First-principles data

According to BEEF-vdW, Ba5SbP2 (Fmmm) has an average DOS within approximately ±0.4 eV of the Fermi level of 0.569 states/eV per atom.
According to DFT (PBEsol), a (010) slab of Cd2HgTe3 (#44) (slab thickness = 6.9 Å) has a CBM depth below vacuum of 3.84 eV.
At the r2SCAN meta-GGA level, a (100) slab of Zn4STe3 (#121) (slab thickness = 14.7 Å) shows a surface formation energy of 0.72 J m⁻².
According to r2SCAN meta-GGA, the neutral Ti vacancy (V_Ti) (site 1 of 2) in HfTi4C5 (#12) (supercell size: 30 atoms) has a mean radial displacement of the defect's first coordination shell (positive outward) of 0.086 Å and a max. displacement of host atoms of 0.132 Å.
According to HSE06 hybrid DFT, a neutral Ga-on-Al antisite (Ga_Al) (10-fold site) in Ca2Ga2Al5 (#123) (supercell size: 36 atoms) has an average DOS within approximately ±0.4 eV of the Fermi level of 0.272 states/eV per atom.
At the N12 level, a (010) slab of CaMg5Se6 (#12) (slab thickness = 11.7 Å) shows a CBM depth below vacuum of 3.84 eV.
At the DFT (PBEsol) level, VIr8 (#139) shows a lowest q = 0 optical phonon frequency ν_opt (minus sign if imaginary) of 113.5 cm⁻¹.
At the HSE06 hybrid DFT level, a (110) slab of Mn2RuSn (#216) (slab thickness = 8.6 Å) shows a net magnetization of 2.08 Bohr magnetons per atom.
At the HSE06 hybrid DFT level, InSnI3 (#12) shows a heat of formation of -0.60 eV/atom.
At the r2SCAN+D3(BJ) level, Ir-site Sb (Sb_Ir) in Ba2Ir3O9 (#197) (1 of 6 replaced) shows a substitution energy E_sub of -2.67 eV.
According to HSE06 hybrid DFT, the (110) surface of ScAuAg (I4mm) (9.9 Å film) has a workfunction of 4.11 eV.
At the r2SCAN+D3(BJ) level, Se-site Sb (Sb_Se) in TeOSe (#11) (1 of 8 replaced) shows a substitution energy E_sub of 1.29 eV.
At the r2SCAN+D3(BJ) level, an isolated sheet of SrTl2O2 (#166) (3-layer stack) shows a theoretical lowest direct bandgap of 2.312 eV.
According to HSE06 hybrid DFT, Zr-site Hf (Hf_Zr) in ZrTi4Co (#123) (1 of 4 replaced) has an average DOS within approximately ±0.4 eV of the Fermi level of 0.809 states/eV per atom, a spin polarization ratio near the Fermi energy of 1.95 %, a net spin magnetic moment per cell of 1.27 Bohr magnetons and a maximum site-projected spin moment of 1.624 Bohr magnetons.
According to HSE06 hybrid DFT, a (010) slab of Ni6GaAl5 (#65) (slab thickness = 6.1 Å) has a workfunction of 4.78 eV.
According to HSE06 hybrid DFT, V substituting for Ti (site 1 of 3) in ZrTi5C6 (P-3m1) (5% V) has an average DOS within approximately ±0.4 eV of the Fermi level of 0.119 states/eV per atom.
According to DFT-LDA, the neutral Ge vacancy (V_Ge) (site 2 of 3) in Ge3BiGaTe6 (#8) (33-atom supercell, referenced to the pure elements) has a formation enthalpy of 1.02 eV.
According to MACE-MPA-0 (machine-learned potential), ZrTi2Pt2NiGe3 (Cm) has a cell volume per atom of 17.8 Å³/atom.
According to HSE06 hybrid DFT, RbCdBiBr5Cl (#1) has a heat of formation of -1.22 eV/atom.
At the HISS+SOC level, a (010) slab of Te (#19) (slab thickness = 17.0 Å) shows a valence band maximum below the vacuum level of 4.93 eV. In the lab, Te (P3121) shows an ionisation energy of 4.9 eV (photoemission threshold).
According to rVV10, Se-site Sb (Sb_Se) (site 4 of 7) in Hf2Zr3Se7Te3 (#1) (1 of 14 replaced) has a substitution energy E_sub of 2.12 eV.
At the r2SCAN meta-GGA level, As-site Mg (Mg_As) in Cu3AsS4 (#31) (with 25% magnesium) shows a lattice parameter a of 7.380 Å, a lattice parameter b of 6.413 Å, a cell parameter along the c axis of 6.169 Å, an average distance from the impurity site to the 4 nearest atoms of 2.406 Å and a ΔV_atom/V_atom of 0.863 %.
At the rVV10 level, PtSTe (Pm) shows an average DOS within approximately ±0.4 eV of the Fermi level of 0.373 states/eV per atom.
At the r2SCAN meta-GGA level, a (311) slab of CrIr3 (#221) (slab thickness = 3.4 Å) (remark: doubtful) shows a surface formation energy of 3.02 J m⁻².